Task: estimate the MACE-MPA-0 (machine-learned potential) result for a neutral vacancy on the Zn sublattice (5-fold site) in Ca₂Zn₃GaGe₄ (P-4m2) (30-atom cell, from the pure elements).
Answer: E_form 0.11 eV

Q: What does DFT (PBEsol) give for a neutral vacancy on the Te sublattice in a sheet of ZrSeTe (36-atom cell, from the pure elements)?
A: The E_form is 1.84 eV.